Simulation summary

IrKS2 in #160 by PET-OMat-S (machine-learned potential) → formation energy per atom -0.7 eV atom⁻¹
Mo2RuNi in Cmmm by BLYP → formation energy per atom 0.0 eV atom⁻¹
LiH4WNS4 in #82 by r2SCAN+rVV10 (remark: doubtful: it includes the strain energy of another functional's geometry) → formation energy per atom -0.7 eV atom⁻¹
TaAl in I41/amd by r2SCAN meta-GGA → formation energy per atom -0.2 eV atom⁻¹; vs measured: TaAl (phase not stated): formation enthalpy = -19.2 kcal/mol (298 K)
Co4ZrSc in #216 by r2SCAN meta-GGA → formation energy per atom -0.2 eV atom⁻¹
Al2GaP2As in #119 by DFT (PBEsol) → formation energy per atom -0.5 eV atom⁻¹
ordered GeS0.5Te1.5 in #8 by r2SCAN meta-GGA (remark: doubtful: it includes the strain energy of another functional's geometry) → formation energy per atom -0.1 eV atom⁻¹
BaSr2CoSi2O8 in P-3m1 by HSE06 hybrid DFT → formation energy per atom -2.9 eV atom⁻¹
Sc2PBi in P63/mmc by HSE06 hybrid DFT → formation energy per atom -1.3 eV atom⁻¹
MnNiRhTa in #119 by DFT (PBEsol) → formation energy per atom -0.3 eV atom⁻¹
GaRaO6I in #149 by DFT (PBEsol) → formation energy per atom -1.5 eV atom⁻¹
K2SrCd2S4 in C2/m by HSE06 hybrid DFT → formation energy per atom -1.3 eV atom⁻¹